Simulation summary

Crystal  Space group  System  Method  Remark  Result
AlGa2Se2S  -  sheet  PBE0@PBE  -  VBM depth below vacuum 6.8 eV
Mn2AlAs  P2_1  -  DFT-PBE  -  formation enthalpy -0.2 eV per atom
SiGe5N8  Pm  neutral vacant nitrogen site (site 8 of 8), periodic cell with 28 atoms  DFT-PBEsol  doubtful  M_tot per cell 0.279 Bohr magnetons; maximum local spin moment 0.073 Bohr magnetons
In4P3As  I212121  -  PET-MAD-S 1.6+D3(BJ) (machine-learned potential)  -  formation enthalpy -0.4 eV per atom
MnZnO2(11-20) surface  P-6m2  7.1 Å slab  DFT-PBEsol  not the ground state  electronic density of states near the Fermi level (within about 0.2 eV) 0.148 states/eV per atom; spin polarization around the Fermi energy 73.63 %; maximum local spin moment 4.282 Bohr magnetons
Hg2SeS  P-4m2  -  revPBE  -  highest zone-center phonon frequency of the computed cell 242.5 cm^-1; mixing enthalpy with respect to F-43m HgS and F-43m HgSe 4.926 meV atom⁻¹
Na3AgO  R-3m  Cu substituting for Ag, 1 in 7  PET-OMat-S+D3(BJ) (machine-learned potential)  -  substitutional energy 0.8 eV
Si5GeN8  Pm  neutral vacant nitrogen site (site 8 of 8), periodic cell with 28 atoms  DFT-PBE  doubtful  M_tot per cell 0.332 Bohr magnetons; maximum local spin moment 0.054 Bohr magnetons